First-principles data

Task: estimate the PBEsol result for trigonal ZnIrF6 (space group P-31c).
Answer: electronic density of states near the Fermi level (within about 0.4 eV) 0.612 states/eV per atom, spin polarization P close to the Fermi level -58.91 %, VRH shear modulus G 24.00 GPa, Young's modulus (Voigt–Reuss–Hill average) 60.75 GPa, c11 60.39 GPa and c12 23.97 GPa

Q: What does PBEsol give for rhombohedral Sc2SiSe (space group R-3m)?
A: The V/N is 19.8 Å3/atom.

Q: What does PBEsol give for rock-salt indium nitride (space group Fm-3m)?
A: The electronic density of states near the Fermi level (within about 0.2 eV) is 0.021 states/eV per atom, the VRH shear modulus G is 104.8 GPa, the Young's modulus (Voigt–Reuss–Hill average) is 263.2 GPa, the c11 is 287.9 GPa, the c12 is 124.9 GPa and the c44 is 124.1 GPa.

Task: estimate the PET-OMat-S (machine-learned potential) result for tetragonal NbCr6Mo (space group P4/mmm) (sheared by +3.38% between the [100] and [001] axes).
Answer: E_strain 3.603 meV per atom and shearing stress 2.623 GPa

Q: What does PET-MAD-S 1.6 (machine-learned potential) give for HgZn3S3Te (space group R3m) (-0.8% biaxial strain in the (0001) plane)?
A: The E_strain is 0.911 meV per atom and the mean in-plane stress (negative in compression) is -0.799 GPa.

Task: estimate the EV93 result for CdH2F4 (space group Fddd).
Answer: electron effective mass m* 0.53 m_e

Task: estimate the PBEsol result for rhombohedral MnBi2AlO6 (space group R3).
Answer: lowest optical phonon frequency at Γ (imaginary shown as negative) -178.6 cm⁻¹

Task: estimate the HSE06 result for trigonal ZrAl5C4 (space group P3m1).
Answer: heat of formation 0.06 eV/atom

Task: estimate the r²SCAN result for cubic IrSe2 (iridium diselenide) (space group Pa-3).
Answer: electronic density of states near the Fermi level (within about 0.4 eV) 0.725 states/eV per atom, VRH shear modulus G 68.88 GPa, Young's modulus (Voigt–Reuss–Hill average) 178.8 GPa, c11 260.5 GPa, c12 90.84 GPa and c44 59.91 GPa

Q: What does HSE06 give for monoclinic Sr2WTiO6 (space group C2/m)?
A: The calculated bandgap energy is 0.00 eV.

Q: What does r²SCAN give for orthorhombic CuGaO2 (copper gallium oxide) (space group Pna2_1) (uniaxially strained by -1.6% along [001])?
A: The strong-absorption edge at α = 10 × 10⁴ cm⁻¹ is 2.342 eV, the spectral reflectance at 589 nm is 16.11 %, the n(589 nm) is 2.251, the k at 589 nm is 0.405, the n(193 nm) is 1.904 and the k at 193 nm is 0.699.

Q: What does MACE-MPA-0 (machine-learned potential) give for rhombohedral ZnCoCr3AlSe8 (space group R3m) (remark: not the ground state; without LO-TO splitting)?
A: The highest-frequency Γ mode without LO–TO splitting is 303 cm⁻¹.

Q: What does SCAN give for monoclinic C8H6S2 (space group P2_1/c)?
A: The calculated minimum direct band gap is 2.912 eV.

Task: estimate the SCAN+rVV10 result for rhombohedral YMn3Al3GaO12 (space group R-3) (magnetic configuration: parallel).
Answer: largest local spin magnetic moment μ_spin 3.731 μ_B

Task: estimate the CHGNet 0.3.0 (machine-learned potential) result for triclinic ordered PtSe0.125S0.875 (space group P1) (uniaxially strained by +1.6% along [010]).
Answer: V/N 18.0 Å3/atom

Task: estimate the WC result for trigonal CoAu5Ga2Bi2 (space group P3m1) (remark: doubtful: it includes the strain energy of another functional's geometry).
Answer: heat of formation 0.15 eV/atom

Q: What does PBEsol give for hexagonal ZrMn6AlIn3Sn2 (space group P-6m2) (ferromagnetic order)?
A: The a is 5.264 Å, the cell parameter along the c axis is 8.791 Å, the D_calc is 8.104 g/cm³ and the mean nearest-neighbour distance is 2.650 Å.

Q: What does PBEsol give for monoclinic PbVO3 (space group P2_1/m)?
A: The θD from elastic constants is 297.6 K.

Q: What does HLE17 give for cubic Sc2RuPt (space group Fm-3m)?
A: The electronic density of states near the Fermi level (within about 0.2 eV) is 0.444 states/eV per atom and the avg. Fermi velocity vF is 4.721 10⁵ m/s.

Q: What does SevenNet-l3i5 (machine-learned potential) give for tetragonal TaAg (space group P4/mmm)?
A: The V/N is 17.6 Å3/atom.

Task: estimate the PBEsol result for orthorhombic VGeO4 (space group Pmmn).
Answer: bulk modulus B 238 GPa

Task: estimate the r²SCAN result for orthorhombic CsRbBi3 (space group Fmmm) (at the lattice parameters of CsKBi3).
Answer: mean nearest-neighbour distance 3.342 Å and average of the 10 shortest interatomic distances from the Rb site 3.931 Å

Q: What does PBEsol give for cubic UIr2 (space group Fd-3m) (remark: without LO-TO splitting)?
A: The highest-frequency Γ mode without LO–TO splitting is 254 cm⁻¹.

Q: What does SG4 give for TaNb3B4 (space group Pm-3m) (-1.6% uniaxial strain along [110])?
A: The electronic density of states near the Fermi level (within about 0.2 eV) is 0.216 states/eV per atom, the E_strain is 3.716 meV per atom and the longitudinal stress in uniaxial tension (+) or compression (−) is -6.025 GPa.